Task: estimate the PET-MAD-S 1.6 (machine-learned potential) result for Ga2AlP2As [P3m1].
Answer: bulk modulus 74 GPa

Task: estimate the DFT-PBE result for Sc3InN4 [C2/c].
Answer: density 5.326 g/cm³, mean distance to the nearest neighbour 2.232 Å, lattice constant a 6.457 Å, lattice constant b 12.93 Å, lattice constant c 5.581 Å and β of the conventional cell 125.1 °

Q: What does PW91 give for Al6Ga2P7N [Cm] (applied [001]–[010] shear of +1.5%) (remark: doubtful: it includes the strain energy of another functional's geometry)?
A: The energy relative to the unstrained cell is 0.567 meV/atom.

Task: estimate the PBE+SOC result for rock-salt indium arsenide.
Answer: density of states within about 0.2 eV of the Fermi level 0.560 states/eV per atom and mean Fermi velocity 8.111 10⁵ m/s

Q: What does hybrid DFT (HSE06) give for ordered GaTe0.25Se0.75 [P-3m1] (P-3m1-ordered, unlike-pair fraction 17%)?
A: The theoretical smallest direct gap is 1.358 eV.

Q: What does DFT (r2SCAN) give for IrRhNiAl3 [P4mm]?
A: The density of states within about 0.2 eV of the Fermi level is 0.398 states/eV per atom.

Task: estimate the DFT (LDA) result for CuGaSeTe [I2_12_12_1] (biaxially strained by +1% in the (001) plane).
Answer: longest distance from Se to its first shell of neighbours 2.456 Å and strain normal to the (001) plane -1.188 %

Task: estimate the DFT-PBEsol result for AuInFe4Se8 [F-43m].
Answer: formation energy -0.23 eV/atom

Task: estimate the DFT (LDA) result for ordered Hf0.5Zr0.5 [P-6m2].
Answer: formation energy 0.00 eV/atom

Task: estimate the DFT-PBE result for YNiGa4 [Cmcm].
Answer: volume 17.3 Å³/atom

Task: estimate the DFT-PBEsol result for Cd3Zn3S5Se [P3m1] (under uniaxial strain of +1% in the [11-20] direction).
Answer: mean transverse strain -0.327 %

Q: What does PET-MAD-S 1.6 (machine-learned potential) give for K2SnBrClI4 [I4mm]?
A: The volume is 38.3 Å³/atom.

Q: What does MACE-MPA-0 (machine-learned potential) give for MgGeN2 (magnesium germanium nitride) [R3m] (biaxially strained by +1.5% in the (0001) plane) (remark: without LO-TO splitting)?
A: The highest zone-center phonon frequency is 770 cm-1.

Task: estimate the WC result for zinc-blende Si0.5Ge0.5 (biaxially strained by -0.8% in the (110) plane).
Answer: energy relative to the unstrained cell 1.663 meV/atom and mean in-plane stress, positive in tension -1.512 GPa

Q: What does rev-vdW-DF2 give for ordered Sn0.5Si1.5C3 [R3m]?
A: The density of states within about 0.2 eV of the Fermi level is 0.209 states/eV per atom.

Task: estimate the DFT-PBEsol result for TlInAsBr [Fmmm] (biaxially strained by -2% in the (100) plane).
Answer: volume 27.0 Å³/atom